Computed values

Calculations on adsorbed CH₃C(CH₂)OH on Ni/Si-terminated NiSi(111) with RPBE//rev-vdW-DF2 (remark: the same calculation in rev-vdW-DF2 missed its lab check on binding energies) yield a harmonic ΔG_ads at 200 °C, 10 Pa of 0.75 eV, a harmonic ΔG_ads at 300 °C, 10 Pa of 1.04 eV and a harmonic ΔG_ads at 400 °C, 10 Pa of 1.33 eV.
With optB88-vdW//rev-vdW-DF2, we obtain for AlCp adsorbed on Al/Sc-terminated Al3Sc(111) (remark: the same calculation in rev-vdW-DF2 missed its lab check on binding energies) a harmonic ΔG_ads at 200 °C, 10 Pa of -0.47 eV, a harmonic ΔG_ads at 300 °C, 10 Pa of -0.23 eV and a harmonic ΔG_ads at 400 °C, 10 Pa of 0.00 eV.
Calculations on atomic I adsorbed on Ru/Si-terminated CsCl-type RuSi(110) with optB88-vdW//rev-vdW-DF2 (remark: the same calculation in rev-vdW-DF2 missed its lab check on binding energies) yield a harmonic ΔG_ads at 200 °C, 10 Pa of -1.68 eV, a harmonic ΔG_ads at 300 °C, 10 Pa of -1.48 eV and a harmonic ΔG_ads at 400 °C, 10 Pa of -1.28 eV.
Calculations on the SiH₂I₂ adsorbate on a Si/Ti-terminated (131) slab of C54-type TiSi₂ (bulk axes a < b < c) with RPBE//rev-vdW-DF2 (remark: the same calculation in rev-vdW-DF2 missed its lab check on binding energies; an adsorbate has partly split; some starts fell apart, so it may be short-lived) yield a harmonic ΔG_ads at 200 °C, 10 Pa of 0.33 eV, a harmonic ΔG_ads at 300 °C, 10 Pa of 0.59 eV and a harmonic ΔG_ads at 400 °C, 10 Pa of 0.85 eV.
With rev-vdW-DF2, we obtain for MoF4 adsorbed on Si-terminated tetragonal MoSi2(112) (remark: this method missed its lab check on binding energies; some starts fell apart, so it may be short-lived) a harmonic ΔG_ads at 200 °C, 10 Pa of -1.51 eV, a harmonic ΔG_ads at 300 °C, 10 Pa of -1.22 eV and a harmonic ΔG_ads at 400 °C, 10 Pa of -0.93 eV.
With RPBE//rev-vdW-DF2, we obtain for AlHCl₂ adsorbed on Al-terminated theta-CuAl₂(001) (remark: the same calculation in rev-vdW-DF2 missed its lab check on binding energies) a harmonic ΔG_ads at 200 °C, 10 Pa of 0.12 eV, a harmonic ΔG_ads at 300 °C, 10 Pa of 0.37 eV and a harmonic ΔG_ads at 400 °C, 10 Pa of 0.62 eV.
With r2SCAN+rVV10//rev-vdW-DF2, we obtain for SiHBr₃(ads) on TiSi(210) (Si-term., b < c < a) (remark: the same calculation in rev-vdW-DF2 missed its lab check on binding energies; some starts fell apart, so it may be short-lived) a harmonic ΔG_ads at 200 °C, 10 Pa of -0.45 eV, a harmonic ΔG_ads at 300 °C, 10 Pa of -0.19 eV and a harmonic ΔG_ads at 400 °C, 10 Pa of 0.07 eV.
With RPBE//rev-vdW-DF2, we obtain for adsorbed CoI₂ on Al/Co-terminated CoAl(110) (remark: the same calculation in rev-vdW-DF2 missed its lab check on binding energies) a harmonic ΔG_ads at 200 °C, 10 Pa of -1.21 eV, a harmonic ΔG_ads at 300 °C, 10 Pa of -0.93 eV and a harmonic ΔG_ads at 400 °C, 10 Pa of -0.65 eV.
With optB88-vdW//rev-vdW-DF2, we obtain for SiH₂Cl₂ on the silicon-terminated PtSi(011) surface, Miller index referred to axes b < a < c (remark: the same calculation in rev-vdW-DF2 missed its lab check on binding energies) a harmonic ΔG_ads at 200 °C, 10 Pa of 0.70 eV, a harmonic ΔG_ads at 300 °C, 10 Pa of 0.92 eV and a harmonic ΔG_ads at 400 °C, 10 Pa of 1.15 eV.
With optB88-vdW//rev-vdW-DF2, we obtain for an adsorbed Br atom on γ-TiAl(110) with Al termination (remark: the same calculation in rev-vdW-DF2 missed its lab check on binding energies) a harmonic ΔG_ads at 200 °C, 10 Pa of -2.16 eV, a harmonic ΔG_ads at 300 °C, 10 Pa of -1.96 eV and a harmonic ΔG_ads at 400 °C, 10 Pa of -1.76 eV.
Calculations on H₂O on Ir(111) with rev-vdW-DF2 (remark: this method missed its lab check on binding energies) yield a harmonic ΔG_ads at 200 °C, 10 Pa of 0.54 eV, a harmonic ΔG_ads at 300 °C, 10 Pa of 0.75 eV and a harmonic ΔG_ads at 400 °C, 10 Pa of 0.95 eV.
With RPBE//rev-vdW-DF2, we obtain for CH₃NCCH₂ on Ru(10-11) (remark: the same calculation in rev-vdW-DF2 missed its lab check on binding energies) a harmonic ΔG_ads at 200 °C, 10 Pa of -0.67 eV, a harmonic ΔG_ads at 300 °C, 10 Pa of -0.37 eV and a harmonic ΔG_ads at 400 °C, 10 Pa of -0.07 eV.